First-principles data

Crystal; Space group; Case; Functional; Remark; Result
Ba2Mg; I4/mmm; -; anisotropic Eliashberg theory in r²SCAN; -; anisotropic Eliashberg Tc with the r2SCAN functional (incl. SOC correction, if any) 0.0 K
Sr₅Ag₂O₈; Immm; -; r²SCAN; -; total magnetic moment per atom 0.0 μB/atom
Sc3AsTe2; C2/c; -; r²SCAN; -; "twice the first moment of the Eliashberg function α²F(ω) in r2SCAN 114 meV²; ω_log (r2SCAN) 16.0 meV"
CaO₃; Aea2; -; r²SCAN; -; "a-axis lattice thermal conductivity at 300 K (r2SCAN, phonon BTE) 3.09 W/m·K; b-axis κ_l at T = 300 K obtained by solving the BTE with the r²SCAN functional 3.15 W/m·K; c-axis lattice thermal conductivity at 300 K from the Boltzmann transport equation with r2SCAN 2.76 W/m·K; κ-weighted median phonon MFP (r2SCAN, BTE, 300 K) 7.5 nm; average lattice thermal conductivity κ_L at 300 K without isotope scattering (Boltzmann transport equation, r2SCAN) 3.01 W/m·K; τ_4ph⁻¹/τ_tot⁻¹ for heat-carrying modes (r2SCAN-BTE, T = 300 K) 37.6 %"
BaMg₃Hg₂; C2/m; -; r²SCAN; -; cell volume per atom 27 Å3/atom
Cu2CdSiTeSe3; Cm; -; DD-RSH-CAM with spin-orbit coupling; -; calculated E_g 1.6 eV
Ti₇Al₆; R-3m; -; r²SCAN; -; formation energy -0.4 eV atom⁻¹
Sc₇Ge₂Te₂; Imm2; -; r²SCAN+rVV10; -; cell volume per atom 22 Å3/atom
Sm2(CN2)3; C2/m; -; HSE; -; cell volume per atom 14 Å3/atom
Fe3GaGe2; P6/mmm; -; r²SCAN+DMFT at 600 K with a fixed double counting, paramagnetic, from the conductivity under 0.5 eV; -; effective plasma frequency ω_p from the DMFT optical spectral weight below 0.5 eV 4.01 eV
Ca₃Mo₂O₉; C2/c; -; HSE; -; cell volume per atom 12 Å3/atom
Pm2Ag; P4/mmm; (102) surface; r²SCAN; -; surface energy σ 1.0 J m-2
ordered MgSnAs₀.₅P₁.₅; C2; -; r²SCANh; -; "calculated E_g^dir 2.06 eV; calculated band-gap energy (incl. SOC) 2.04 eV; ρ 3.70 g/cm³; energy above the convex hull of competing phases 2 meV atom⁻¹"
Sc₃Zr₂Sb₃; P6₃/mcm; (11-22) facet; r²SCAN+rVV10; -; workfunction 3.6 eV
CsKSe3; Cmc21; -; r²SCAN+rVV10; -; "shear modulus of elasticity 10 GPa; Young modulus 25 GPa"
Ag₇Te₂Br₃; Cmc2₁; -; perturbation theory (r²SCAN); -; ε_∞ used in AMSET 7.4
La₁₁Mg₉Co₄; Cmmm; -; r²SCAN, from the optical spectrum; -; ω_p,intra 2.00 eV
Cs₃Ag₃P₂; R-3m; -; r²SCAN+rVV10; -; cell volume per atom 31 Å3/atom
Ca5Ir6O18; Im-3; (110) surface; r²SCAN; perhaps lowered by a distortion; surface energy σ 0.8 J m-2
Ir₇Zn₅B₃; Pmma; -; r²SCAN; -; "TDDFT absorption depth at 30.4 nm 12.7 nm; TDDFT absorption depth at 58.4 nm 6.3 nm; TDDFT reflectance at 30.4 nm 1.86 %; TDDFT reflectance at 58.4 nm 19.6 %"
P₂Te₃O₁₁; P2₁/c; -; r²SCANh; -; total magnetic moment per atom 0.0 μB/atom
Al₅As₃S₃; Pmm2; -; r²SCAN+rVV10; -; B_0 54 GPa
ScZr₂N₃; Immm; -; r²SCAN; -; "relative width of the superconducting gap distribution on the Fermi surface (r2SCAN functional) 46 %; ξ_0 (clean limit, r2SCAN) 281 nm; clean-limit London penetration depth 35 nm; twice the first moment of the Eliashberg function α²F(ω) in r2SCAN 995 meV²; ω_log (r2SCAN) 36.7 meV"
ordered Ga₀.₅Al₀.₅Sb; I-42d; -; r²SCAN+rVV10; -; total magnetic moment per atom 0.0 μB/atom